Si: silicon with 1 As, 2 N and 1 H added, in charge state +1, structure cced32
functional: PBEsol
energy from the start: -0.76 eV